DFT results

| Compound | Space group | Method | Result |
|---|---|---|---|
| Mn3AlO6 | P-1 | r2SCAN+U | states at the Fermi level per eV per atom of its element (Mn 3d) 0.17; states at the Fermi level per eV per atom of its element (Al 3p) 0.013; states at the Fermi level per eV per atom of its element (O 2p) 0.087 |
| SrY2Ru | P4/mmm | DFT-r2SCAN | states at the Fermi level per eV per atom of its element (Sr 4d) 0.16; states at the Fermi level per eV per atom of its element (Y 4d) 0.11; states at the Fermi level per eV per atom of its element (Ru 4d) 0.061 |
| Ba2SrZn2 | Cmmm | DFT-r2SCAN | states at the Fermi level per eV per atom of its element (Ba 5d) 0.94; states at the Fermi level per eV per atom of its element (Sr 4d) 0.60; states at the Fermi level per eV per atom of its element (Zn 3d) 0.006 |
| Zr2MnIn | Pmma | DFT-r2SCAN | states at the Fermi level per eV per atom of its element (Zr 4d) 0.44; states at the Fermi level per eV per atom of its element (Mn 3d) 0.25; states at the Fermi level per eV per atom of its element (In 5s) 0.012; states at the Fermi level per eV per atom of its element (In 5p) 0.16 |
| CaLaCo | P-3m1 | DFT-r2SCAN | states at the Fermi level per eV per atom of its element (Ca 3d) 0.50; states at the Fermi level per eV per atom of its element (La 5d) 0.71; states at the Fermi level per eV per atom of its element (La 4f) 0.057; states at the Fermi level per eV per atom of its element (Co 3d) 0.25 |
| YFeCoGe2 | I-4m2 | DFT-r2SCAN | states at the Fermi level per eV per atom of its element (Y 4d) 0.24; states at the Fermi level per eV per atom of its element (Fe 3d) 0.59; states at the Fermi level per eV per atom of its element (Co 3d) 0.46; states at the Fermi level per eV per atom of its element (Ge 4s) 0.013; states at the Fermi level per eV per atom of its element (Ge 4p) 0.069 |
| Ba6PtS | R-3 | DFT-r2SCAN | states at the Fermi level per eV per atom of its element (Ba 5d) 0.37; states at the Fermi level per eV per atom of its element (Pt 5d) 0.045; states at the Fermi level per eV per atom of its element (S 3p) 0.059 |
| Ca5Al2N4 | Cmce | DFT-r2SCAN | states at the Fermi level per eV per atom of its element (Ca 3d) 0.074; states at the Fermi level per eV per atom of its element (Al 3p) 0.12; states at the Fermi level per eV per atom of its element (N 2p) 0.068 |